{"formula": "K2Ba2BiSb", "sg": "P-4m2", "xc": "PBEsol", "lowest zone-center optical phonon frequency (negative if imaginary) [1/cm]": 28.68}
{"formula": "TiNb2Mo3", "sg": "Cmm2", "case": "+2.4% biaxial strain in the (100) plane", "xc": "MACE-MPA-0 (machine-learned potential)", "lowest zone-center optical phonon frequency (negative if imaginary) [1/cm]": 53.39}
{"formula": "TaCo2P2", "sg": "P-3m1", "xc": "r2SCAN", "lowest zone-center optical phonon frequency (negative if imaginary) [1/cm]": 143.7}
{"formula": "RbCdIrBr4Cl2", "sg": "C2", "xc": "PBEsol", "lowest zone-center optical phonon frequency (negative if imaginary) [1/cm]": 32.98, "relative permittivity εr (electronic contribution, averaged over directions)": 3.593, "static refractive index n(0) averaged over directions": 1.895}